Calculated properties

amorphous InGaZnO4 of low density (5.24 g/cm³), O atom (bonded to 1 In, 1 Ga and 1 Zn; 3.01 Å from the defect) at interstitial H (charge -1; as H on metal; nearest metals Zn at 1.7 Å, Zn at 1.8 Å, Zn at 3.5 Å, Ga at 3.6 Å and In at 3.7 Å) by HSE06 on r²SCAN geometries (remark: such values missed their lab check; a learned potential made the glass; usually not the lowest form at this charge; includes a lasting rearrangement of the glass) -> quadrupole coupling C_Q of ¹⁷O 5.59 MHz
non-crystalline In–Ga–Zn oxide with [In]:[Ga]:[Zn] = 1:3:2, O atom (bonded to 1 In, 1 Ga and 1 Zn; 2.57 Å from the defect) at interstitial H (charge -1; as H on metal; nearest metals Zn at 1.7 Å, Zn at 1.7 Å, Ga at 2.8 Å, Ga at 3.0 Å and Ga at 3.4 Å) by LAK on r²SCAN geometries (remark: such values missed their lab check; a learned potential made the glass; usually not the lowest form at this charge) -> quadrupole coupling C_Q of ¹⁷O 4.37 MHz
non-crystalline In–Ga–Zn oxide with [In]:[Ga]:[Zn] = 2:2:1, O atom (bonded to 2 In and 1 Ga at 1.84 to 2.22 Å), defect-free, quenched sample 3 by HSE06 on r²SCAN geometries (remark: such values missed their lab check; a learned potential made the glass) -> quadrupole coupling C_Q of ¹⁷O 5.77 MHz
a-InGaO (In:Ga = 1:2), O atom (bonded to 3 Ga; 3.71 Å from the defect) at interstitial H (charge +1; as a hydroxyl; nearest metals Ga at 2.3 Å, In at 2.5 Å, In at 2.5 Å, Ga at 2.7 Å and Ga at 2.9 Å) by r2SCAN (remark: such values missed their lab check; a learned potential made the glass) -> quadrupole coupling C_Q of ¹⁷O 5.53 MHz, field-gradient asymmetry η 0.11
non-crystalline In–Ga–Zn oxide with [In]:[Ga]:[Zn] = 3:2:1, O atom (bonded to 2 In and 1 Ga; 3.28 Å from the defect) at an O vacancy (charge +2; the missing O was bonded to 4 In; nearest metals In at 2.4 Å, In at 2.6 Å, In at 2.6 Å, In at 2.7 Å and Ga at 3.8 Å) by HSE06 on r²SCAN geometries (remark: such values missed their lab check; a learned potential made the glass) -> quadrupole coupling C_Q of ¹⁷O 5.72 MHz
non-crystalline In–Ga–Zn oxide with [In]:[Ga]:[Zn] = 2:1:2, O atom (bonded to 1 In, 1 Ga and 1 Zn; to 2 In, 1 Ga and 1 Zn without the defect; 3.06 Å from the defect) at an O vacancy (charge +2; the missing O was bonded to 2 In, 1 Ga and 1 Zn; nearest metals Zn at 2.0 Å, Ga at 2.4 Å, In at 2.4 Å, In at 2.4 Å and Zn at 3.2 Å) by HSE06 on r²SCAN geometries (remark: such values missed their lab check; a learned potential made the glass; includes a lasting rearrangement of the glass) -> quadrupole coupling C_Q of ¹⁷O 2.70 MHz
amorphous In-Ga-Zn oxide (In:Ga:Zn = 3:1:2), O atom (bonded to 2 In and 1 Ga at 1.86 to 2.11 Å), defect-free, quenched sample 1 by r²SCAN with semicore states (remark: such values missed their lab check; a learned potential made the glass) -> quadrupole coupling C_Q of ¹⁷O 5.39 MHz
non-crystalline In–Ga–Zn oxide with [In]:[Ga]:[Zn] = 1:4:1, O atom (bonded to 2 In and 2 Ga; 3.68 Å from the defect) at an O vacancy holding one H (charge -1; as H on metal; the missing O was bonded to 1 In and 2 Ga; nearest metals Ga at 1.4 Å, In at 1.9 Å, Ga at 2.1 Å, In at 3.4 Å and Ga at 3.5 Å) by LAK on r²SCAN geometries (remark: such values missed their lab check; a learned potential made the glass; metals trap two of the electrons, and in HSE06 such forms are almost never as stable as charge +1) -> quadrupole coupling C_Q of ¹⁷O 2.74 MHz
non-crystalline In–Ga–Zn oxide with [In]:[Ga]:[Zn] = 5:1:3, O atom (bonded to 3 In and 1 Zn; 3.58 Å from the defect) at interstitial H (charge +1; as a hydroxyl; nearest metals Zn at 2.2 Å, Ga at 2.5 Å, In at 2.7 Å, In at 2.7 Å and In at 2.7 Å) by LAK on r²SCAN geometries (remark: such values missed their lab check; a learned potential made the glass; the structure isn't a minimum in HSE06) -> quadrupole coupling C_Q of ¹⁷O -2.33 MHz
a-InGaO (In:Ga = 2:1), O atom (bonded to 1 In and 2 Ga; 2.52 Å from the defect) at an O vacancy holding one H (charge -1; as H on metal; the missing O was bonded to 3 In and 1 Ga; nearest metals In at 1.7 Å, Ga at 2.2 Å, In at 2.2 Å, Ga at 2.5 Å and Ga at 3.5 Å) by r2SCAN (remark: such values missed their lab check; a learned potential made the glass; metals trap two of the electrons, and in HSE06 such forms are almost never as stable as charge +1) -> quadrupole coupling C_Q of ¹⁷O 6.66 MHz, field-gradient asymmetry η 0.27
amorphous In2O3, O atom (bonded to 4 In; 3.49 Å from the defect) (the higher in coupling of 2 such) at interstitial H (charge +1; as a hydroxyl; nearest metals In at 2.4 Å, In at 2.4 Å, In at 2.8 Å, In at 2.9 Å and In at 3.3 Å) by r2SCAN (remark: such values missed their lab check; a learned potential made the glass) -> quadrupole coupling C_Q of ¹⁷O -2.31 MHz, field-gradient asymmetry η 0.49
a-InZnO (In:Zn = 1:3), O atom (bonded to 1 In and 2 Zn; 2.68 Å from the defect) at an O vacancy holding two H (charge +2; as one H on metal and a hydroxyl; the missing O was bonded to 1 In and 3 Zn; nearest metals Zn at 1.9 Å, Zn at 1.9 Å, In at 2.4 Å, Zn at 2.5 Å and Zn at 3.0 Å) by r2SCAN (remark: such values missed their lab check; a learned potential made the glass) -> quadrupole coupling C_Q of ¹⁷O 4.45 MHz, field-gradient asymmetry η 0.77
non-crystalline In–Ga–Zn oxide with [In]:[Ga]:[Zn] = 10:1:1, O atom (bonded to 3 In and 1 Zn; 3.04 Å from the defect) at interstitial H (charge -1; as H on metal; nearest metals In at 1.7 Å, In at 2.2 Å, Zn at 2.3 Å, Zn at 3.4 Å and In at 3.5 Å) by r2SCAN (remark: such values missed their lab check; a learned potential made the glass; usually not the lowest form at this charge; includes a lasting rearrangement of the glass) -> quadrupole coupling C_Q of ¹⁷O 1.94 MHz, field-gradient asymmetry η 0.69
non-crystalline In–Ga–Zn oxide with [In]:[Ga]:[Zn] = 4:1:1, O atom (of a hydroxyl; neighbours Zn at 1.92 Å (which has 5 O), In at 2.26 Å (5 O); H at 0.974 Å; 0.97 Å from the defect) at interstitial H (charge -1; as a hydroxyl; nearest metals Zn at 2.5 Å, In at 2.8 Å, In at 2.8 Å, Ga at 3.0 Å and Ga at 3.1 Å) by LAK on r²SCAN geometries (remark: such values missed their lab check; a learned potential made the glass; it may ionize in a larger cell; metals trap two of the electrons, and in HSE06 such forms are almost never as stable as charge +1) -> quadrupole coupling C_Q of ¹⁷O -6.15 MHz, field-gradient asymmetry η 0.47
a-GaZnO (Ga:Zn = 2:1), O atom (bonded to 3 Ga; 3.16 Å from the defect) at an O vacancy holding two H (charge +2; as one H on metal and a hydroxyl; the missing O was bonded to 3 Ga; nearest metals Ga at 1.6 Å, Ga at 2.0 Å, Ga at 2.7 Å, Ga at 3.4 Å and Ga at 3.4 Å) by LAK on r²SCAN geometries (remark: such values missed their lab check; a learned potential made the glass; includes a lasting rearrangement of the glass) -> quadrupole coupling C_Q of ¹⁷O 4.95 MHz
non-crystalline In–Ga–Zn oxide with [In]:[Ga]:[Zn] = 1:1:2, O atom (bonded to 1 Ga and 3 Zn; 2.90 Å from the defect) at an O vacancy (charge +2; the missing O was bonded to 1 In, 1 Ga and 2 Zn; nearest metals Zn at 1.7 Å, In at 2.3 Å, Ga at 2.5 Å, Zn at 3.1 Å and Zn at 3.3 Å) by HSE06 on r²SCAN geometries (remark: such values missed their lab check; a learned potential made the glass; includes a lasting rearrangement of the glass) -> quadrupole coupling C_Q of ¹⁷O 2.82 MHz
a-InGaO (In:Ga = 3:1), O atom (bonded to 2 In and 1 Ga; to 3 In and 1 Ga without the defect; 1.68 Å from the defect) at interstitial H (charge +1; as a hydroxyl; nearest metals In at 2.5 Å, In at 2.7 Å, In at 2.7 Å, In at 2.9 Å and In at 3.0 Å) by HSE06 on r²SCAN geometries (remark: such values missed their lab check; a learned potential made the glass; includes a lasting rearrangement of the glass) -> quadrupole coupling C_Q of ¹⁷O 3.16 MHz
a-GaZnO (Ga:Zn = 1:1), O atom (bonded to 3 Ga and 1 Zn at 1.87 to 2.27 Å), defect-free, quenched sample 1 by HSE06 on r²SCAN geometries (remark: such values missed their lab check; a learned potential made the glass) -> quadrupole coupling C_Q of ¹⁷O -1.70 MHz